DFT results

We ran r2SCAN meta-GGA on a Ga atom (bonded to 6 O at 1.93 to 2.17 Å) in a-GaZnO (Ga:Zn = 2:1) (no defects, quench #6) (remark: such values missed their lab check; a learned potential made the glass) and found that its nuclear quadrupole coupling constant C_Q of ⁷¹Ga is 20.9 MHz and its EFG asymmetry parameter η is 0.57.
We ran HSE06 on r2SCAN geometries on a Ga atom (bonded to 4 O at 1.84 to 1.92 Å) in amorphous 2:3:1 indium-gallium-zinc oxide (no defects, quench #5) (remark: such values missed their lab check; a learned potential made the glass) and found that its nuclear quadrupole coupling constant C_Q of ⁷¹Ga is -12.1 MHz.
When a Ga atom (bonded to 5 O at 1.83 to 2.20 Å) in amorphous In-Ga-Zn oxide (In:Ga:Zn = 1:3:6) (defect-free, quenched sample 5) is calculated with HSE06 on r2SCAN geometries (remark: such values missed their lab check; a learned potential made the glass), the nuclear quadrupole coupling constant C_Q of ⁷¹Ga is 28.8 MHz.
We ran HSE06 on r2SCAN geometries on a Ga atom (bonded to 6 O; 3.55 Å from the defect) at interstitial H (charge +1; as a hydroxyl; nearest metals Ga at 2.5 Å, Ga at 2.6 Å, Ga at 3.1 Å, Ga at 3.4 Å and Ga at 3.5 Å) in a-GaZnO (Ga:Zn = 5:1) (remark: such values missed their lab check; a learned potential made the glass; the sign means little, as η is near 1) and found that its nuclear quadrupole coupling constant C_Q of ⁷¹Ga is 6.8 MHz.
When a Ga atom (bonded to 4 O; 2.82 Å from the defect) at interstitial H (charge +1; as a hydroxyl; nearest metals In at 2.5 Å, Ga at 2.6 Å, In at 2.6 Å, Ga at 2.8 Å and In at 2.8 Å) in a-InGaO (In:Ga = 2:1) is calculated with r2SCAN meta-GGA (remark: such values missed their lab check; a learned potential made the glass), the nuclear quadrupole coupling constant C_Q of ⁷¹Ga is 14.0 MHz and the EFG asymmetry parameter η is 0.62.
When a Ga atom (bonded to 4 O; 2.73 Å from the defect) at interstitial H (charge -1; as a hydroxyl; nearest metals Ga at 2.4 Å, Ga at 2.6 Å, In at 2.6 Å, Ga at 2.7 Å and In at 3.0 Å) in a-InGaO (In:Ga = 1:2) is calculated with HSE06 on r2SCAN geometries (remark: such values missed their lab check; a learned potential made the glass; metals trap two of the electrons, and in HSE06 such forms are almost never as stable as charge +1), the nuclear quadrupole coupling constant C_Q of ⁷¹Ga is 12.4 MHz.
We ran r2SCAN meta-GGA on a Ga atom (bonded to 4 O at 1.86 to 1.92 Å) in a-GaZnO (Ga:Zn = 1:1) (no defects, quench #6) (remark: such values missed their lab check; a learned potential made the glass) and found that its nuclear quadrupole coupling constant C_Q of ⁷¹Ga is -15.7 MHz and its EFG asymmetry parameter η is 0.83.
We ran HSE06 on r2SCAN geometries on a Ga atom (bonded to 4 O; 3.85 Å from the defect) at an O vacancy (charge 0; the missing O was bonded to 1 In and 2 Ga; nearest metals Ga at 1.3 Å, Ga at 1.8 Å, In at 2.4 Å, Ga at 3.3 Å and Ga at 3.6 Å) in a-InGaO (In:Ga = 1:5) (remark: such values missed their lab check; a learned potential made the glass) and found that its nuclear quadrupole coupling constant C_Q of ⁷¹Ga is -17.6 MHz.
We ran r2SCAN meta-GGA on a Ga atom (bonded to 5 O; 2.97 Å from the defect) at interstitial H (charge -1; as H on metal; nearest metals Ga at 1.7 Å, Zn at 1.8 Å, Ga at 2.8 Å, Ga at 3.0 Å and Ga at 3.1 Å) in amorphous In-Ga-Zn oxide (In:Ga:Zn = 1:4:1) (remark: such values missed their lab check; a learned potential made the glass; usually not the lowest form at this charge) and found that its nuclear quadrupole coupling constant C_Q of ⁷¹Ga is 15.0 MHz and its EFG asymmetry parameter η is 0.80.
We ran r2SCAN meta-GGA on a Ga atom (bonded to 5 O; 3.65 Å from the defect) at an O vacancy (charge +2; the missing O was bonded to 2 Ga and 1 Zn; nearest metals Zn at 2.1 Å, Ga at 2.3 Å, Ga at 2.9 Å, Ga at 3.0 Å and Zn at 3.7 Å) in amorphous 1:2:1 indium-gallium-zinc oxide (remark: such values missed their lab check; a learned potential made the glass) and found that its nuclear quadrupole coupling constant C_Q of ⁷¹Ga is 12.9 MHz and its EFG asymmetry parameter η is 0.72.
We ran r2SCAN meta-GGA on a Ga atom (bonded to 4 O; 3.88 Å from the defect) at an O vacancy with one H 2.1 Å away (charge -1; as H on metal; the missing O was bonded to 3 Ga; the metals nearest to the vacant site are Ga at 1.4 Å, Ga at 1.6 Å, Ga at 2.2 Å, Ga at 3.2 Å and Ga at 3.6 Å) in amorphous-phase Ga$_{2}$O$_{3}$ (remark: such values missed their lab check; a learned potential made the glass; metals trap two of the electrons; the sign means little, as η is near 1) and found that its nuclear quadrupole coupling constant C_Q of ⁷¹Ga is 24.9 MHz and its EFG asymmetry parameter η is 0.95.
When a Ga atom (bonded to 4 O at 1.81 to 1.86 Å) in amorphous 3:2:1 indium-gallium-zinc oxide (no defects, quench #3) is calculated with HSE06 on r2SCAN geometries (remark: such values missed their lab check; a learned potential made the glass), the nuclear quadrupole coupling constant C_Q of ⁷¹Ga is -12.8 MHz.